Simulation summary

dielectric-dependent r²SCAN hybrid on r²SCAN geometries run on Si (space group Fd-3m), Au on Si's site at the Lomer edge dislocation, Burgers vector 1/2⟨110⟩, line along ⟨110⟩, glide plane (001), core structure: 5/7 ring, one defect per 15.4 Å of line (remark: the same calculation in r2SCAN missed its lab check; the crystal between the cell's cores is strongly sheared) finished: Eb to the dislocation (Eb > 0 attractive), EF at midgap, q_core = -1, q_bulk = 0 = 1.18 eV
r2SCAN meta-GGA run on SiC (space group P63mc), interstitial H at the Si core of the basal 90° Shockley partial, 4H polytype, Burgers vector 1/3⟨1-100⟩, line along ⟨11-20⟩, glide plane (0001), core structure: glide set, with the single-period reconstruction, one defect per 12.3 Å of line (remark: this method missed its lab check in Si; the clean core has a lower form, which was corrected for) finished: Eb to the dislocation (q = +1, Eb > 0 attractive) = 1.52 eV, Eb to the dislocation (q = 0, Eb > 0 attractive) = 1.99 eV, Eb to the dislocation (q = -1, Eb > 0 attractive) = 1.21 eV
r2SCAN meta-GGA run on GaAs (space group F-43m), C on As's site at the Ga core of the 90° Shockley partial, Burgers vector 1/6⟨112⟩, line along ⟨110⟩, glide plane (111), core structure: glide set, with the double-period reconstruction, one defect per 16.0 Å of line (remark: this method missed its lab check in Si; the core shifts or is rebuilt, so it depends on the defects' spacing; includes the potential of a charged line, which depends on the cell) finished: segregation energy to the dislocation with EF at VBM + 0.21 eV, sign chosen so that positive means attraction = 0.83 eV, segregation energy to the dislocation with EF at VBM + 0.82 eV, sign chosen so that positive means attraction = 0.00 eV
r²SCAN on PBEsol geometries run on tungsten (space group Im-3m, no. 229), W vacancy at the 1/2⟨111⟩ 71° mixed dislocation, dislocation with b = 1/2⟨111⟩ lying along ⟨111⟩ in the (110) slip plane, defect–image distance 8.2 Å along the line (remark: this method missed its lab check) finished: dislocation binding energy Eb (Eb > 0 means attraction) = 2.15 eV
r2SCAN meta-GGA run on gallium nitride (space group P6_3mc, no. 186), H substituting for N at a c-type threading screw dislocation (TSD), screw dislocation, b = [0001], line parallel to b, lowest-energy core configuration found, 1 defect per 10.4 Å of dislocation length (remark: this method missed its lab check in Si) finished: segregation energy to the dislocation with EF at VBM + 1.02 eV, sign chosen so that positive means attraction = 4.36 eV, segregation energy to the dislocation with EF at VBM + 2.25 eV, sign chosen so that positive means attraction = 5.55 eV
DFT (PBEsol) run on Mo (space group Im-3m), Sb on Mo's site at the 1/2⟨111⟩ edge dislocation, Burgers vector 1/2⟨111⟩, line along ⟨112⟩, glide plane (110), one defect per 7.7 Å of line (remark: the same calculation in r2SCAN missed its lab check in other metals) finished: dislocation binding energy Eb (Eb > 0 means attraction) = 1.18 eV